According to r2SCAN molecular dynamics, the recoil ejection of OH from the surface of aminated monoclinic HfO2(001), with 3.8 bridging NH2 and 3.8 bridging OH per nm² (single 8.422 eV recoil event, entire OH fragment knocked perpendicularly away from the surface, initially held by 2 O–Hf bonds with its O atom 1.69 Å lower than the highest atom, lateral cell area 1.06 nm², 0 K) has a force pulling the OH back (at 5.57 fs) of 2.41 eV/Å, a force pulling the OH back (at 11.5 fs) of 3.00 eV/Å, a force pulling the OH back (at 18.05 fs) of 2.43 eV/Å, a force pulling the OH back (at 24.18 fs) of 1.92 eV/Å, a force pulling the OH back (at 32.19 fs) of 1.59 eV/Å and a force pulling the OH back (at 41.8 fs) of 1.15 eV/Å.